We ran DFT (LDA) on a slab model of the (110) surface of PtPdCu2 (~8 Å thick, outermost Cu replaced by Mg) and found that its workfunction is 4.06 eV. We ran LDA+SOC on the (11-20) YScCS surface (R3m) (film 8.9 angstroms in thickness) (remark: doubtful) and found that its workfunction is 3.60 eV. When the (101) BaY2O2 surface (I4/mmm) (film 7.7 angstroms in thickness) is calculated with rev-vdW-DF2, the workfunction is 2.79 eV. When the (001) UPt surface (Cmcm) (film 4.0 angstroms in thickness) is calculated with DFT (LDA), the workfunction is 4.03 eV. When the (110) CrB-type HfAl surface (film 9.3 angstroms in thickness) is calculated with DFT (PBEsol), the workfunction is 3.23 eV. We ran DFT (PBEsol) on the (100) ordered In0.8Ga0.2P0.4As0.6 surface (C2) (film 4.7 angstroms in thickness) and found that its workfunction is 4.25 eV. When a (100) film of PdZrSb2 (about 8 Å thick (on the ordered crystal's own axes)) is calculated with DFT (PBEsol), the workfunction is 4.38 eV. We ran DFT (LDA) on the (001) IrIn2O6 surface (P4_2/mnm) (film 14.7 angstroms in thickness) (remark: doubtful) and found that its workfunction is 4.99 eV. When a slab model of the (101) surface of TaCu (thickness ≈ 10 Å, indexed as {221} in the underlying cubic cell, Ni substituted for the outermost Cu) is calculated with DFT (PBEsol), the workfunction is 4.64 eV. We ran HSE12 on the (11-20) surface of Zr2O (P-3m1) (4.9 Å film) and found that its workfunction is 3.10 eV. We ran optB88-vdW on the (110) YScIrZn surface (F-43m) (film 7.1 angstroms in thickness) and found that its workfunction is 3.08 eV. When the (11-20) La4N2O surface (R-3m) (film 9.1 angstroms in thickness) is calculated with DFT (PBEsol), the workfunction is 2.55 eV. We ran MS-B86bl on the (010) TiW3 surface (Immm) (film 8.9 angstroms in thickness) and found that its workfunction is 4.63 eV. When the point defect I_Se (site 3 of 3) in a sheet of VPtSe3Te (16.7% I doping) is calculated with DFT (PBEsol), the workfunction is 4.82 eV. When the (100) WCo2Pt surface (I-4m2) (film 3.7 angstroms in thickness) is calculated with DFT (r2SCAN), the workfunction is 4.80 eV. When the (11-20) Zr2TaC2N surface (P3m1) (film 8.1 angstroms in thickness) is calculated with hybrid DFT (HSE06), the workfunction is 3.01 eV. We ran HISS on a slab model of the (100) surface of WIr3 (~9 Å slab cut parallel to {0001} of the hexagonal parent structure, with Rh occupying the outermost Ir sites) and found that its workfunction is 5.19 eV. We ran DFT (PBEsol) on the (100) surface of YRuZn2 (I4/mmm) (6.0 Å film) and found that its workfunction is 4.19 eV. When the (100) Sc3Mo4 surface (I4/mmm) (film 6.3 angstroms in thickness) is calculated with BEEF-vdW, the workfunction is 3.81 eV. We ran DFT (PBEsol) on the (100) La3CoBi surface (I4/mcm) (film 3.7 angstroms in thickness) and found that its workfunction is 2.25 eV. When a slab model of the (100) surface of Mn2Pt5Zn (thickness ≈ 8 Å, indexed as {110} in the underlying cubic cell, Cr substituted for the outermost Mn) is calculated with hybrid DFT (HSE06), the workfunction is 4.70 eV. We ran DFT (r2SCAN) on the (001) ScAu2Si surface (Cmcm) (film 13.9 angstroms in thickness) and found that its workfunction is 4.78 eV. When the (010) Ru3NiAl6 surface (Amm2) (film 6.5 angstroms in thickness) is calculated with DFT (PBEsol), the workfunction is 4.72 eV. We ran r2SCAN+SOC on the (110) surface of ScAgZn2 (Fm-3m) (4.5 Å film) and found that its workfunction is 4.08 eV. When the (110) Mo5Pt4 surface (I4/mmm) (film 5.9 angstroms in thickness) is calculated with DFT (r2SCAN), the workfunction is 4.41 eV. When the (10-10) Ca2Pd3Sb surface (P6_3/mmc) (film 14.5 angstroms in thickness) is calculated with DFT (LDA), the workfunction is 2.61 eV. We ran r2SCAN+rVV10 on the (100) RbK2OsO4 surface (I-4m2) (film 15.8 angstroms in thickness) and found that its workfunction is 3.61 eV. We ran vdW-DF3-opt1 on the (11-20) surface of Ti4InGeN2 (P-6m2) (7.6 Å film) and found that its workfunction is 3.78 eV. When the (100) surface of RuIrCu (P4/nmm) (10.7 Å film) is calculated with r2SCAN+D3(BJ)-ATM, the workfunction is 4.58 eV. When the (10-10) Y3Ag3Si2Ge surface (P-62m) (film 18.1 angstroms in thickness) is calculated with hybrid DFT (HSE06), the workfunction is 2.73 eV. When the (10-10) surface of YScN2 (R-3m) (5.7 Å film) is calculated with DFT (r2SCAN), the workfunction is 3.38 eV. We ran r2SCAN+D3(BJ) on a 2D sheet of NbW2Mo2S10 (Cm) (2L) and found that its workfunction is 5.97 eV.